Calculated properties

According to DFT-PBEsol, Ti6GaPb in P-6m2, No. 187 (remark: doubtful) has a density of states within about 0.2 eV of the Fermi level of 0.881 states/eV per atom. At the PET-OMat-S (machine-learned potential) level, Cd2HgS2Se in P3m1, No. 156 shows a formation energy of -0.47 eV per atom. According to hybrid DFT (HSE06), a sheet of WMoS4 (-0.75% uniaxial strain along a shortest lattice vector) has an ionization energy of 6.23 eV. At the r2SCAN+D3(BJ) level, CuAu-ordered Al0.5Ga0.5N (-2% biaxial strain in the (001) plane) (remark: without LO-TO splitting) shows a highest zone-center phonon of 743 cm⁻¹.